Calculations on a neutral Al antisite on the Si site in Al$_3$PdLa$_3$Si$_2$ [#157] (27 atoms per supercell, pure elements as reference) with r2SCAN meta-GGA yield a defect formation energy of 0.7 eV.

Calculations on a (110)-oriented film of ordered InP$_{0.5}$Sb$_{0.5}$ (thickness ≈ 9 Å, As substituted for the outermost P) with PBEsol+D3 yield an electron affinity of 3.7 eV.

Calculations on a neutral Mo vacancy (next to 3 Se and 3 Te) in Mo2SSe2Te [P-6m2] (36-atom cell, from the pure elements) with N12 (remark: doubtful: it includes the strain energy of another functional's geometry) yield a defect formation energy of 4.5 eV.

Calculations on Pd$_2$Pt$_2$La$_4$AsP$_3$ [#44] with MACE-MPA-0 (machine-learned potential) yield a bulk modulus of 102 GPa.

With DFT (PBEsol), we obtain for a (110)-oriented SnInAu$_2$Ba surface [#129] (film thickness 4.9 Å) a density of states within about 0.2 eV of the Fermi level of 0.693 states/eV per atom.

Calculations on a (010) film of MoPt2Si2Ge (about 9 Å thick (on the ordered crystal's own axes)) with r2SCAN meta-GGA yield a work function of 4.2 eV.

With DFT (PBEsol), we obtain for the (0001) surface of Sc3Zr [P63/mmc] (10.1 Å film) a work function of 3.7 eV.

Calculations on Al$_3$Cu$_2$CoZrHf$_2$ [#38] with r2SCAN meta-GGA yield a volume of 16 Å³/atom.

With r2SCAN+D3(BJ), we obtain for a Br-for-Te substitution in tetradymite-type Bi$_2$Se$_2$Te (sublattice concentration 1/7) a lattice constant a of 4.249 Å, a lattice constant c of 29.84 Å, a mean distance from the doped site to its 6 nearest neighbours of 3.299 Å and a change in volume per atom of 0.230 %.

Calculations on a (10-10)-oriented RuLaMg surface [#189] (film thickness 6.3 Å) with DFT (PBEsol) yield a density of states within about 0.2 eV of the Fermi level of 0.634 states/eV per atom.

With HSE06 hybrid DFT, we obtain for a neutral Sc vacancy (next to 6 Ga and 1 Ge) in Sc4Ga3Ge [Pmm2] (32-atom cell, from the pure elements) (remark: doubtful: it includes the strain energy of another functional's geometry) a defect formation energy of 3.3 eV.

With HSE12s, we obtain for the (10-10) surface of ZrV2 [P63/mmc] (8.9 Å film) a computed band gap of 0.0 eV. Experimentally, bulk ZrV2 (Fd-3m) has a band gap of 0 eV (a metal, no gap).

Calculations on CuAg$_4$ [#15] with HISS yield a computed band gap of 0.0 eV.

With r2SCAN meta-GGA, we obtain for a Si-for-P substitution in In$_2$MgP$_2$ [#194] (sublattice concentration 1/16) a lattice constant a of 3.949 Å, a lattice constant c of 16.98 Å, a mean distance from the doped site to its 6 nearest neighbours of 2.688 Å and a change in volume per atom of 0.460 %.

Calculations on a (101)-oriented Ga$_2$Co$_3$Fe surface [#123] (film thickness 5.4 Å) with HSE06 hybrid DFT (remark: doubtful: it includes the strain energy of another functional's geometry) yield a surface energy of 1.9 J/m2.

With r2SCAN meta-GGA, we obtain for a neutral Te-site vacancy (site 1 of 6) in HgCd$_2$Te$_3$ [#8] (36-atom host supercell) a mean outward shift of the defect site's first shell of neighbours of -0.115 Å and a largest shift of a host atom of 1.018 Å.

With SevenNet-l3i5 (machine-learned potential), we obtain for a neutral native Ca interstitial in Ga$_3$Pd$_2$Ca [#191] (36 atoms per supercell, pure elements as reference) a defect formation energy of 1.3 eV.

With SevenNet-0 (machine-learned potential), we obtain for Sn substituting for Al (site 1 of 2) in ScAlN2 [P3m1] (1 in 8) a substitution energy of 2.8 eV.

Calculations on a neutral Li interstitial in AlGa$_5$In$_2$P$_8$ [#156] (48 atoms per supercell, pure elements as reference) with r2SCAN meta-GGA yield a defect formation energy of 0.6 eV.

Calculations on a neutral F-site vacancy (6-fold site) in TlRb$_4$F$_5$ [#79] (40 atoms per supercell, pure elements as reference) with r2SCAN meta-GGA yield a defect formation energy of 5.8 eV.

Calculations on a sheet of Ac2SiBr2 [P-3m1] (1 layer) with rev-vdW-DF2 (remark: doubtful: it includes the strain energy of another functional's geometry) yield an energy of formation of -1.5 eV/atom.

With DFT (PBEsol), we obtain for a neutral Ta-site vacancy in Ti$_2$TaSi$_3$ [#10] (36 atoms per supercell, pure elements as reference) a defect formation energy of 1.7 eV.

With r2SCAN meta-GGA, we obtain for AlAg$_2$Y$_3$ [#12] a volume of 24 Å³/atom.

Calculations on Bi substituting for Si in YSi2 [P6/mmm] (1 in 16) with DFT (PBEsol) (remark: doubtful) yield a substitution energy of 1.9 eV.

With r2SCAN+rVV10, we obtain for In$_4$NiSr [#63] a volume of 23 Å³/atom.

With vdW-DF2, we obtain for CuBi3O6 [P2/m] (remark: doubtful) a hole mass (harmonic mean over directions) of 2.388 m_e.

With r2SCAN+D3(BJ)+SOC, we obtain for a (100)-oriented SnIn$_4$Te$_5$ surface [#139] (film thickness 8.8 Å) a work function of 4.5 eV.

With DFT-LDA, we obtain for a two-dimensional crystal of AsSeCl [#12] (2-layer) an electron affinity of 5.1 eV.

With HSE06 hybrid DFT, we obtain for a (001)-oriented MgCaGe surface [#129] (film thickness 14.6 Å) a surface energy of 0.5 J/m2.

With HSE12, we obtain for a (010)-oriented Ir$_2$YB$_2$ surface [#70] (film thickness 9.2 Å) a density of states within about 0.2 eV of the Fermi level of 0.219 states/eV per atom.

Calculations on GaAgMg$_2$Se$_4$ [#121] with DFT (PBEsol) yield a bulk modulus of 53 GPa.

With optB88-vdW, we obtain for a (11-20)-oriented Cs$_3$F$_2$Cl surface [#164] (film thickness 11.0 Å) an ionization energy of 5.2 eV.